Computed values

Formula  Symmetry  Case  Functional  Remark  Result
CoNi3Ge2Si2  Pm  +3% biaxial strain in the (001) plane  PBE+rVV10L  -  computed band gap 0.00 eV
tetragonal AsBaClSr  P4/mmm  -  r2SCAN meta-GGA  -  bulk modulus 37 GPa
CoZn5O6  P3m1  -1% biaxial strain in the (0001) plane  DFT (PBEsol)  -  lattice constant a 3.190 Å; lattice constant c 15.85 Å; density 5.726 g/cm³; mean distance to the nearest neighbour 1.958 Å; shortest distance from Co to its first shell of neighbours 1.942 Å; longest distance from Co to its first shell of neighbours 1.950 Å
tetragonal AuGaV2  P4/mmm  -  DFT (PBEsol)  doubtful  density 10.65 g/cm³; mean distance to the nearest neighbour 2.680 Å; lattice constant a 2.680 Å; lattice constant c 8.002 Å; mean distance from the V site to its 13 nearest neighbours 2.812 Å